DFT results

r2SCAN+rVV10 predicts that palladium at the aluminum position (PdAl) in aluminum diboride (AlB2) (space group P6/mmm) (site fraction 1/24) (remark: doubtful) has a ΔE_sub of 0.58 eV.

PBEsol gives bismuth at the lead position (BiPb) in PbMgF6 (space group R-3) (site fraction 1/4) a ΔE_sub of -0.34 eV.

SG4 gives bromine at the boron position (BrB) in hexagonal tantalum diboride (site fraction 1/16) a ΔE_sub of 8.94 eV.

BLYP gives iridium at the platinum position (IrPt) (next to 12 Pt) in Pt4Rh (space group R-3m) (site fraction 1/28) (remark: doubtful: it includes the strain energy of another functional's geometry) a ΔE_sub of 0.29 eV.

PBEsol gives platinum at the copper position (PtCu) (site 4 of 4) in Cu2Ag3 (space group P4mm) (site fraction 1/16) a ΔE_sub of -0.60 eV.

GAM predicts that hafnium at the indium position (HfIn) in AlInZnTe4 (space group I-4) (site fraction 1/5) (remark: doubtful: it includes the strain energy of another functional's geometry) has a ΔE_sub of 1.31 eV.

HSE06 predicts that H substituting for O (next to 2 As and 1 Ru) in RuAsO4 (space group I41md) (1 in 16) (remark: doubtful: it includes the strain energy of another functional's geometry) has a ΔE_sub of 2.77 eV.

PBEsol predicts that germanium at the cobalt position (GeCo) in B2 cobalt aluminide (site fraction 1/16) has a ΔE_sub of 2.67 eV.

r2SCAN predicts that arsenic at the oxygen position (AsO) (site 1 of 4) in ZnBa2O3 (space group C2/c) (site fraction 1/12) has a ΔE_sub of 4.92 eV.

r2SCAN gives Sb substituting for Pb (site 2 of 3) in Pb4Se3Te (space group Imm2) (1 in 16) (remark: doubtful: this method may have relaxed the cell to another structure than the given one) a ΔE_sub of 1.61 eV.

MACE-MPA-0 (machine-learned potential) predicts that Pb substituting for As in Cu5SnAs (space group P4/mmm) (1 in 4) has a ΔE_sub of 1.01 eV.

HSE06+D3(BJ) predicts that selenium at the chlorine position (SeCl) (2-fold site) in TaOCl2Br (space group C2/m) (site fraction 1/12) has a ΔE_sub of 2.46 eV.

PBEsol gives indium at the aluminum position (InAl) (site 1 of 2) in Al4Ga3P7 (space group Imm2) (site fraction 1/8) a ΔE_sub of 0.82 eV.

HSE06 predicts that cadmium at the indium position (CdIn) (next to 2 As and 2 P) in Ga2In3P4As (space group I-4m2) (site fraction 1/9) (remark: doubtful: it includes the strain energy of another functional's geometry) has a ΔE_sub of 1.21 eV.

rMS-RPBEl predicts that silicon at the molybdenum position (SiMo) in barium molybdate (BaMoO4) (space group C2/c) (site fraction 1/4) (remark: doubtful: it includes the strain energy of another functional's geometry) has a ΔE_sub of 2.43 eV.

MACE-MPA-0 (machine-learned potential) predicts that phosphorus at the arsenic position (PAs) (4-fold site) in Zn2Cd2KAs3 (space group R-3m) (site fraction 1/12) has a ΔE_sub of 0.00 eV.

BEEF-vdW predicts that zinc at the platinum position (ZnPt) in PdPt2RhSc4 (space group R-3m) (site fraction 1/8) has a ΔE_sub of 1.70 eV.

r2SCAN predicts that niobium at the titanium position (NbTi) in B2 RuTi (site fraction 1/16) (remark: doubtful) has a ΔE_sub of 1.01 eV.

MACE-MPA-0 (machine-learned potential) gives sulfur at the tellurium position (STe) (site 2 of 5) in Pt4TiSe5Te5 (space group P3m1) (site fraction 1/15) (remark: doubtful: it includes the strain energy of another functional's geometry) a ΔE_sub of 0.04 eV.

PBEsol gives lithium at the palladium position (LiPd) in PdZrSi (space group Pnma) (site fraction 1/8) a ΔE_sub of 1.57 eV.

HSE06 predicts that zinc at the tin position (ZnSn) in Sn2Ca5Sb (space group Fmmm) (site fraction 1/8) has a ΔE_sub of 1.66 eV.

PBEsol predicts that silicon at the germanium position (SiGe) (4-fold site) in SnPd4Ca2Ge3 (space group P-4m2) (site fraction 1/12) has a ΔE_sub of -0.01 eV.

r2SCAN predicts that cadmium at the gallium position (CdGa) (site 2 of 3) in Ga6SbAs5 (space group P31m) (site fraction 1/18) (remark: doubtful) has a ΔE_sub of 0.90 eV.

r2SCAN+D3(BJ)-ATM predicts that antimony at the sulfur position (SbS) (site 5 of 8) in Zn5Hg2CdS8 (space group P3m1) (site fraction 1/24) has a ΔE_sub of 3.23 eV.

HSE06 gives strontium at the uranium position (SrU) in Ir2USi2 (space group I4/mmm) (site fraction 1/6) a ΔE_sub of 1.19 eV.

r2SCAN+SOC predicts that germanium at the platinum position (GePt) (site 1 of 2) in D0c AlPt3 (site fraction 1/24) (remark: doubtful: it includes the strain energy of another functional's geometry) has a ΔE_sub of -0.01 eV.

HSE06 gives iron at the copper position (FeCu) in CuZr5Sb3 (space group P6_3/mcm) (site fraction 1/4) a ΔE_sub of 1.88 eV.

r2SCAN+rVV10 gives boron at the germanium position (BGe) (next to 4 Sn) in Sn5Ge7 (space group P3) (site fraction 1/21) a ΔE_sub of 0.76 eV.

PBEsol predicts that Ge substituting for O in 2H-BaNiO3 (space group P63/mmc) (1 in 18) has a ΔE_sub of 2.70 eV.

r2SCAN predicts that Re substituting for Li in Li2O (space group Fm-3m) (1 in 32) (remark: doubtful: it includes the strain energy of another functional's geometry) has a ΔE_sub of 8.56 eV.

r2SCAN+SOC gives Ge substituting for Al in Au2Zn2Al (space group P2/c) (1 in 6) (remark: doubtful: it includes the strain energy of another functional's geometry) a ΔE_sub of 1.13 eV.

MACE-MPA-0 (machine-learned potential) gives germanium at the oxygen position (GeO) (site 3 of 9) in Ru7Ba2O18 (space group P-1) (site fraction 1/18) a ΔE_sub of 2.27 eV.